formula  system  theory  remark  ¹⁷O quadrupole coupling constant (C_Q) [MHz]  EFG asymmetry parameter η
amorphous indium zinc oxide with an atomic In:Zn ratio of 1:2  O atom (bonded to 1 In and 3 Zn; to 4 Zn without the defect; 3.24 Å from the defect) at interstitial H (charge -1; as a hydroxyl; nearest metals Zn at 2.4 Å, Zn at 2.4 Å, In at 2.6 Å, In at 2.7 Å and Zn at 2.7 Å)  r2SCAN  such values missed their lab check; a learned potential made the glass; it may ionize in a larger cell; metals trap two of the electrons, and in HSE06 such forms are almost never as stable as charge +1; includes a lasting rearrangement of the glass  -3.06  0.71
amorphous In-Ga-Zn oxide (In:Ga:Zn = 3:1:2)  O atom (neighbours Ga at 1.83 Å (which has 4 O), Zn at 2.06 Å (4 O), In at 2.07 Å (5 O); 3.84 Å from the defect) at an O vacancy holding one H (charge -1; as H on metal; the missing O was bonded to 3 In; nearest metals In at 1.9 Å, In at 2.2 Å, In at 2.2 Å, Zn at 3.5 Å and Zn at 3.5 Å)  r2SCAN  such values missed their lab check; a learned potential made the glass; it may ionize in a larger cell; metals trap two of the electrons, and in HSE06 such forms are almost never as stable as charge +1; includes a lasting rearrangement of the glass  4.15  0.49